rev-vdW-DF2 on r2SCAN+rVV10 geometries predicts that the reaction Si-C + H2S → Si-SH + H-C of one molecule with one Si-C bond in hydrogenated amorphous silicon carbide (a-SiC:H, 42 at.% H, Si40C44H60 cell) (lowest obtained in a survey of bonds of the same type) (remark: barely checked against measurements; the glass is a bond-switching model; probably about 0.2 eV too low, to judge by coupled cluster on molecules) has a transition-state energy (relative to the free gas and the empty glass) of 1.34 eV. r2SCAN+rVV10 predicts that the reaction Zn-O + H2 → Zn-H + H-O of one molecule with one Zn-O bond in amorphous Zn2SiO4 (lowest found in a search over such bonds) (remark: barely checked against measurements; a learned potential made the glass; probably about 0.2 eV too low, to judge by coupled cluster on molecules; the search is unsure in glasses with a metal; reducing the cations instead may be far more favourable; the attacked bond doesn't fully break; a higher saddle may lie on the way) has a transition-state energy (relative to the free gas and the empty glass) of 0.00 eV. rev-vdW-DF2 on r2SCAN+rVV10 geometries predicts that the reaction Ge-Ge + H2 → Ge-H + H-Ge of one molecule with one Ge-Ge bond in a-GeSe (at one 2.52 Å bond picked as typical, with the attacked Ge bonded to 4 Ge, and the leaving Ge to 2 Se and 2 Ge at angles of 85°, 114° and 120° to the bond) (remark: barely checked against measurements; a learned potential made the glass; other bonds change too; probably about 0.2 eV too low, to judge by coupled cluster on molecules; the highest of 3 saddles) has a transition-state energy (relative to the free gas and the empty glass) of 1.15 eV and an activation barrier (from the molecule's lowest state beside the bond) of 0.94 eV. r2SCAN+rVV10 gives the reaction Ge-Se + HBr → Ge-Br + H-Se of one molecule with one Ge-Se bond in amorphous GeSe2 (at one 2.5 Å bond picked for a low transition state, with the attacked Ge bonded to 3 Se, and the leaving Se to 2 Ge at an angle of 93° to the bond) (remark: barely checked against measurements; a learned potential made the glass; probably about 0.2 eV too low, to judge by coupled cluster on molecules) a transition-state energy (relative to the free gas and the empty glass) of 0.16 eV and an activation barrier (from the molecule's lowest state beside the bond) of 0.59 eV. r2SCAN+rVV10 gives the reaction O-H* + In(NMe2)3 → O-In(NMe2)2* + HNMe2 (first ligand exchange) on hydroxylated β-Ga2O3(010), with 5.8 terminal OH and 5.8 bridging OH per nm² (1.37 nm² cell) (remark: this method missed its lab check on barriers; a barrierless path may exist) a transition-state energy (relative to the separated reactants) of -1.85 eV and a reverse barrier (from the adsorbed products) of 0.02 eV. HSE06-D3(BJ)//r2SCAN+rVV10 predicts that the etch step (*O)3SiF + HCl(g) + NH3(g) → (*O)2SiClF + *OH + NH3(g) (HCl breaking the Si-O back bond, with NH3 as the proton's relay) on SiO2 (amorphous, OH surface density 4.1/nm²) (site: Si, initial bonds: F 1.58 Å, O 1.60 Å, O 1.61 Å, O 1.63 Å, bond broken: 1.63 Å, cell area: 1.45 nm²) (remark: r2SCAN+rVV10 missed its lab check on barriers; a higher saddle may lie on the way; one patch of a glass that a learned potential made; one site of one small amorphous model; the reference surface relaxed to a lower form; the saddle covers only a later part of the step; the surface is metastable, as it has a lower form) has a transition-state energy (relative to the separated reactants) of -0.14 eV. rev-vdW-DF2 on r2SCAN+rVV10 geometries gives the reaction Al-O + CH3OH → Al-OCH3 + H-O of one molecule with one Al-O bond in a-LaAlO3 (at one 1.78 Å bond picked for a low transition state and for a low product, with the attacked Al bonded to 4 O, and the leaving O to 3 Al and 1 La at angles of 91°, 92° and 175° to the bond) (remark: barely checked against measurements; a learned potential made the glass; other bonds change too; probably about 0.2 eV too low, to judge by coupled cluster on molecules; the search is unsure in glasses with a metal; the attacked bond doesn't fully break) a transition-state energy (relative to the free gas and the empty glass) of 0.71 eV and an activation barrier (from the molecule's lowest state beside the bond) of 0.42 eV. r2SCAN+rVV10 predicts that the reaction Si-O + H2S → Si-SH + H-O of one molecule with one Si-O bond in a-SiOC (9 at.% C, H-free, Si42C10O64 supercell) (lowest obtained in a survey of bonds of the same type) (remark: barely checked against measurements; the glass is a bond-switching model; probably about 0.2 eV too low, to judge by coupled cluster on molecules) has a transition-state energy (relative to the free gas and the empty glass) of 0.45 eV.